Computed values

formula & space group & theory & formation energy [eV/atom] \\
\hline
C10H14Cl2N2O2Pd & P-1 & r²SCAN+rVV10 & -0.21 \\